When Sc3Ru3AsP2 (space group P-62m) is calculated with r²SCAN, the Vzz(P) is -3.05 ×10²¹ V/m² and the quadrupole asymmetry parameter for phosphorus is 0.00.
We ran r²SCAN on Sr4Pd2In3 (space group C2/m) and found that its Vzz(Pd) is 7.78 ×10²¹ V/m², its quadrupole asymmetry parameter for palladium is 0.33, its magnitude of the Pd quadrupole coupling constant is 124 MHz and its frequency of the uppermost Pd NQR line is 36.5 MHz.
We ran r2SCAN+U on NiRh₂O₄ (nickel rhodite) (space group I4₁/amd) and found that its Vzz(Ni) is -5.91 ×10²¹ V/m², its quadrupole asymmetry parameter for nickel is 0.25, its magnitude of the Ni quadrupole coupling constant is 23.1 MHz, its frequency of the uppermost Ni NQR line is 11.7 MHz, its Vzz(Rh) is -2.88 ×10²¹ V/m² and its quadrupole asymmetry parameter for rhodium is 0.42.
When Ac₂AsH₂Cl (space group P3̄m1) is calculated with r²SCAN, the Vzz(Ac) is 26.5 ×10²¹ V/m², the quadrupole asymmetry parameter for actinium is 0.00, the Vzz(As) is -0.24 ×10²¹ V/m², the quadrupole asymmetry parameter for arsenic is 0.00, the magnitude of the As quadrupole coupling constant is 1.81 MHz and the frequency of the uppermost As NQR line is 0.906 MHz.
When Gd₃NiAlS₇ (space group P6₃) is calculated with r²SCAN, the Vzz(Gd) is -11.7 ×10²¹ V/m², the quadrupole asymmetry parameter for gadolinium is 0.36, the magnitude of the Gd quadrupole coupling constant is 358 MHz, the frequency of the uppermost Gd NQR line is 183 MHz, the Vzz(Ni) is 1.25 ×10²¹ V/m² and the quadrupole asymmetry parameter for nickel is 0.02.
When NaFeN (space group P2₁/c) is calculated with r²SCAN, the Vzz(N) is -1.47 ×10²¹ V/m², the quadrupole asymmetry parameter for nitrogen is 0.55, the magnitude of the N quadrupole coupling constant is 0.728 MHz and the frequency of the uppermost N NQR line is 0.646 MHz.
When CsLaTeBr₂ (space group Cmcm) is calculated with r2SCAN+rVV10, the Vzz(Cs) is 5.68 ×10²¹ V/m², the quadrupole asymmetry parameter for cesium is 0.33, the magnitude of the Cs quadrupole coupling constant is 0.471 MHz, the frequency of the uppermost Cs NQR line is 0.100 MHz, the Vzz(La) is -10.2 ×10²¹ V/m² and the quadrupole asymmetry parameter for lanthanum is 0.01.
When K₂MoF₆ (space group P3̄m1) is calculated with r2SCAN+U, the Vzz(K) is -0.36 ×10²¹ V/m², the quadrupole asymmetry parameter for potassium is 0.00, the magnitude of the K quadrupole coupling constant is 0.529 MHz, the frequency of the uppermost K NQR line is 0.265 MHz, the Vzz(Mo) is 20.1 ×10²¹ V/m² and the quadrupole asymmetry parameter for molybdenum is 0.00.
When TaMn₂Fe₅ (space group I4/mmm) is calculated with r²SCAN, the Vzz(Ta) is -10.4 ×10²¹ V/m², the quadrupole asymmetry parameter for tantalum is 0.00, the magnitude of the Ta quadrupole coupling constant is 800 MHz, the frequency of the uppermost Ta NQR line is 171 MHz, the Vzz(Mn) is -1.81 ×10²¹ V/m² and the quadrupole asymmetry parameter for manganese is 0.00.
We ran r2SCAN+rVV10 on Ba₂In₂Bi₂P (space group C2/m) and found that its Vzz(P) is 8.34 ×10²¹ V/m² and its quadrupole asymmetry parameter for phosphorus is 0.05.
When La₂AgZn₃Sn₄ (space group P4̄m2) is calculated with r²SCAN, the Vzz(La) is 3.30 ×10²¹ V/m², the quadrupole asymmetry parameter for lanthanum is 0.49, the magnitude of the La quadrupole coupling constant is 16.5 MHz, the frequency of the uppermost La NQR line is 3.44 MHz, the Vzz(Ag) is -4.64 ×10²¹ V/m² and the quadrupole asymmetry parameter for silver is 0.00.
When K2YNpSe4 (space group P2/m) is calculated with r2SCAN+rVV10, the Vzz(Y) is 1.28 ×10²¹ V/m² and the quadrupole asymmetry parameter for yttrium is 0.02.